Calculated properties

- amorphous In-Ga-Zn-O (In:Ga:Zn = 1:3:2), O atom (neighbours Zn at 1.88 Å (which has 4 O), Zn at 1.95 Å (4 O), In at 2.12 Å (5 O)), pristine, quenched model 2, 1 eV broadening, energies calibrated against the measured ZnO peak: LAK with a full core hole on r²SCAN geometries (remark: such values missed their lab check; a learned potential made the glass) O K-edge absorption onset at a cross section of 0.25 Mb 530.95 eV, E_centroid (O K-edge XAS, 528–548 eV) 538.49 eV, energy of the 1st of 5 peaks in the oxygen K-edge X-ray absorption spectrum 532.2 eV, O K-edge absorption peak energy (2nd of 5 peaks) 535.0 eV, E_peak (O K-edge absorption, peak 3 of 5) 538.1 eV, O K-edge XAS peak position (4th of 5 peaks) 540.6 eV
- CH2CCH* fragmentation step giving CH2C* + CH* on an Cu(111) slab: r²SCAN+rVV10//rev-vdW-DF2 (remark: the same calculation in rev-vdW-DF2 missed its lab check) activation energy (E_a) relative to the adsorbed reactant state 1.64 eV
- zinc-blende GaAs in F-43m, vacancy of As next to a vacancy of Ga, charge -1, spin 1/2, about Cs symmetry, nucleus: As with 4 Ga at 2.44 to 2.49 Å, 2.47 Å from the atom with the most spin, mean of 2 alike: HSE06 hybrid DFT (remark: this charge is never the stable one) atomic spin population (Voronoi partitioning) 0.042 electrons, site-projected net spin of s character (PAW sphere) 0.002 electrons, p-orbital spin population in the atom's PAW sphere 0.017 electrons, d contribution to the site's PAW-sphere spin magnetisation 0.002 electrons
- adsorbed N(CH3)2 on tetragonal MoSi2(112) (Si termination, Si precoverage 15.7 nm⁻²), lateral cell area: 1.65 nm²: rev-vdW-DF2 (remark: this method missed its lab check on clean surfaces; the surface itself rearranges; the layer rearranges into a lower form than its reference; the search may have missed a lower arrangement of the layer; the layer is metastable) formation energy E_f with respect to gaseous CH4, NH3 and H2 0.29 eV
- F on O's site in amorphous In-Ga-Zn oxide (In:Ga:Zn = 3:1:2), mean over sites: r2SCAN meta-GGA (remark: a learned potential made the glass; not checked against measurements; some sites trap no further electrons; some of its traps are shallow in r2SCAN, and may ionise in a larger cell) charge-state transition level (+/-) under the CBM -1.00 eV
- aqueous cleavage of the Si-O bond of Si(OSiH3)2(CH3)-OSiH3 (a cluster model of a low-k organosilicate) by HO2⁻ (keeping its O-O bond), associative pathway, 3 additional explicit waters, etchant concentration 1 mol/L: PBE0-D3(BJ)/SMD//B3LYP-D4 (remark: this method missed its lab check; the change with temperature is unreliable) log10 of the reaction rate per bond in 1/s from the Eyring equation at 80 °C with 1 M etchant 2.2
- sapphire (alumina), (F_O + V_O) complex, charge 0, spin 1/2, about C1 symmetry, nucleus: O with 4 Al at 1.84 to 1.98 Å, 3.79 Å from the atom with the most spin: r²SCAN on HSE06 geometries e²qQ/h for ¹⁷O 2.35 MHz, atomic spin population (Voronoi partitioning) 0.020 electrons
- diffusion of the Al self-interstitial along the Σ5 (310)[001] symmetric tilt grain boundary in θ-CuAl2: r2SCAN meta-GGA (remark: not checked against measurements; the defect's lowest form includes an antisite, and might come apart) E_seg relative to the same defect in bulk CuAl2 (negative = bound) -1.05 eV
- the reaction Rh(cod)Cp(g) + 13 HCOOH(g) → Rh(s) + 26 CO(g) + 43/2 H2(g), cod: 1,5-cyclooctadiene: CCSD(T) with measured sublimation enthalpies Δ_rH(298 K) 18.47 eV
- an isolated pair of neutral As and Rb atoms, lowest electronic state found, spin-unrestricted: scalar-relativistic Hartree-Fock (remark: unlike r2SCAN's) N↑ − N↓ at 0.7 Å separation 4, N↑ − N↓ at 2.2 Å separation 2
- yttrium-doped R3m InGaZnO4 with a dopant concentration of 3.1×10²¹ cm⁻³ (25% of the indium sites), layered Ga/Zn ordering, periodically repeated neutral impurities, r2SCAN lattice of the pure host crystal, spin-orbit coupling not included: TASK on r²SCAN geometries (remark: not checked against measurements) doping-induced valence band edge shift (aligned at the host cores) -0.029 eV, valence-band-edge spectral weight after doping 99 %, proportion of the VBM wavefunction residing on Y 0.2 %, CBM energy of the doped crystal relative to the pristine CBM, after alignment at the host cores 0.297 eV, unfolded spectral weight of the conduction band minimum 91 %, projection of the CBM state onto Y 1.6 %
- amorphous HfO2 between TiN(001) electrodes with 5.2 more O per nm², O atom (bonded to 1 B at 1.42 Å, 1 Ti at 2.06 Å and 1 Hf at 2.12 Å; bonded to the added B; 1.9 Å into the amorphous HfO2 from the electrode's outer plane) at interstitial B (2.4 Å into the amorphous HfO2 from the electrode's outer plane) in a stack: PBEsol ΔSCF on r²SCAN geometries (remark: atoms' shifts narrowly missed their lab check; one small model of the interface; the stack has a lower, rebuilt form; includes a wider rearrangement of the stack; the shift's zero is unsure by a few tenths of an eV) O 1s binding energy shift with respect to the average in defect-free amorphous HfO2 at 3–5.5 Å from the metal 1.46 eV, initial-state contribution to the O 1s core-level shift relative to the average line 3 to 5.5 Å from the metal in defect-free amorphous HfO2 1.29 eV, final-state relaxation contribution to the O 1s BE shift relative to the average for atoms 3 to 5.5 Å from the metal in pristine amorphous HfO2 0.17 eV